The etch step (*Ge)(*GeH)2GeH + CF2(g) → (*Ge)(*GeH)GeH-CF2-*GeH (CF2 inserting into the Ge-Ge chain bond) on Ge(110) surface with each topmost Ge atom bonded to one H atom (simulation box with 1.36 nm² in-plane area) was studied in HSE06-D3(BJ)//r²SCAN+rVV10 (remark: its k-points omit Γ, so the gap may be too wide), where its theoretical gap of the thin slab with its surface states (before the step) equals 2.47 eV, its highest occupied level of the slab (before the step, relative to vacuum) equals -5.13 eV, its lowest unoccupied level of the slab (before the step, relative to vacuum) equals -2.66 eV, its theoretical gap of the thin slab with its surface states (at the transition state) equals 1.94 eV and its theoretical gap of the thin slab with its surface states (with the products adsorbed) equals 2.46 eV.
Within r²SCAN, an O atom (bonded to 1 In, 1 Ga and 2 Zn; 3.32 Å from the defect) at interstitial H (charge -1; as H on metal; nearest metals In at 1.8 Å, Ga at 2.5 Å, Zn at 2.7 Å, In at 3.0 Å and Ga at 3.1 Å) in amorphous In-Ga-Zn-O (In:Ga:Zn = 3:2:1) (remark: not checked against measurements; a learned potential made the glass; usually not the lowest form at this charge; without the cell's charged background, about 0.2 eV higher per unit of positive charge; with the core hole its sign may differ) is found to have an initial-state O 1s binding-energy shift (relative to its element's mean in the defect-free film) of 0.25 eV and an initial-state O 1s binding-energy shift (relative to the same atom without the defect) of -0.05 eV.
Within r²SCAN, an O atom (bonded to 3 In and 1 Zn; 3.76 Å from the defect) at an O vacancy holding one H (charge +1; as H on metal; the missing O was bonded to 2 In and 2 Zn; nearest metals Zn at 2.2 Å, Zn at 2.3 Å, In at 2.3 Å, In at 2.6 Å and In at 3.0 Å) in a-InZnO (In:Zn = 2:1) (remark: such values missed their lab check; a learned potential made the glass) is found to have a quadrupole coupling C_Q of ¹⁷O of -3.56 MHz and a field-gradient asymmetry η of 0.72.
Within r²SCAN+rVV10, non-polar orthorhombic (Pbcn) Hf0.5Zr0.5O2 with S on 6.25% of the anion sites (stress-free, Hf16Zr16O60S4 SQS supercell, one configuration) is found to have an effective coordination number of S of 3.9 and a mean bond length of S of 2.559 Å.
Within r²SCAN with semicore states, an O atom (bonded to 1 In, 2 Ga and 1 Zn at 1.86 to 2.33 Å) in amorphous In-Ga-Zn-O (In:Ga:Zn = 1:1:2) (quenched sample no. 7, free of defects) (remark: such values missed their lab check; a learned potential made the glass) is found to have a quadrupole coupling C_Q of ¹⁷O of 3.14 MHz.
Within transition-state theory on rev-vdW-DF2//r²SCAN+rVV10, the reaction AsH3(g) → AsH2* + H* (dissociative adsorption; AsH2 goes to the Al atom and H to the N atom) at two bonded surface atoms (bare Al and bare N) on pristine AlN(10-10) (simulation box cross-sectional area: 1.23 nm2) (remark: r2SCAN+rVV10 missed its lab check on barriers) is found to have a log10 of the rate of crossing the barrier in s⁻¹ (from the gas at 1 Torr, per free site, 1100 °C) of 3.9, a log10 of the rate of crossing the barrier in s⁻¹ (from the gas at 1 Torr, per free site, 1350 °C) of 4.0, a log10 of the rate of crossing the barrier in s⁻¹ (from the gas at 1 Torr, per free site, 1600 °C) of 4.1, a log10 of the rate constant of crossing the barrier in s⁻¹ (from the adsorbed state, 1100 °C) of 11.2, a log10 of the rate constant of crossing the barrier in s⁻¹ (from the adsorbed state, 1350 °C) of 11.7 and a log10 of the rate constant of crossing the barrier in s⁻¹ (from the adsorbed state, 1600 °C) of 12.0.
Within r²SCAN with HSE06 band edges, a Ga dopant on a Sr site (Ga(Sr)) in ferroelectric SrBi2Ta2O9 (remark: this method missed its lab check) is found to have a highest stable charge of 1 e and a lowest stable charge of -1 e.
Within r²SCAN+rVV10, the band of the bend of NH bonded to two Si (the lower in wavenumber of 2 such; one mode per cell) at the reacting site before the step N-H* + N-Hf(NH2)3* → (N)2Hf(NH2)2* + NH3 (earlier: HfCl4 binds at N-H and loses Cl as HCl, then NH3 replaces the grafted group's Cl with NH2, releasing HCl (three times)) on β-Si3N4(0001) with surface densities of 6.0 nm⁻² for NH2 and 6.0 nm⁻² for NH (computational cell 1.5 nm² in area) (remark: such values missed their lab check in r2SCAN+rVV10) is found to have a harmonic wavenumber of 1187 cm-1 and a harmonic wavenumber with D in place of H of 1015 cm-1.